Calculated properties

third saddle point along the neutral hydrolysis path of the Si-Ge bond of SiF3-Ge(SiH3)3 (cluster model for SiGe) in water, 3 further explicit waters, in pure water, associative path; at this point: H transfer
functional: B3LYP-D4/C-PCM
length of the Si–Ge bond to the leaving group: 4.891 Å
magnitude of the imaginary frequency ν‡: 765 cm^-1

first transition state encountered when aqueous F⁻ breaks the Si-Ge bond of Si(GeH3)(OH)2-GeH3 (a cluster representing SiGe), no further explicit waters, etchant at 1 mol/L, associative path; at this point: Si-F forms
functional: B3LYP-D4/C-PCM
length of the Si–Ge bond to the leaving group: 2.389 Å
magnitude of the imaginary frequency ν‡: 156 cm^-1
length of the forming Si–F bond: 2.356 Å
angle θ between the incipient bond and the bond to the leaving group (LG): 78 deg